Computed values

We ran ωB97X-D3(BJ) on the gas-phase protolysis SnClI3 + HI → SnI4 + HCl and found that its Sn-I distance (new bond in the first product) is 2.62 Å, its Sn-I Mayer bond order (new bond in the first product) is 1.08, its Hirshfeld charge on the Sn in the first product is 0.29 e, its H-Cl distance (new bond in the second product) is 1.28 Å and its H-Cl Mayer bond order (new bond in the second product) is 0.99.